Q: What does r2SCAN+rVV10 give for TmAu (100)/In4Sn3O12 (001)?
A: The minimum distance across the interface d_min is 2.05 Å and the interfacial dipole energy is -1.18 eV.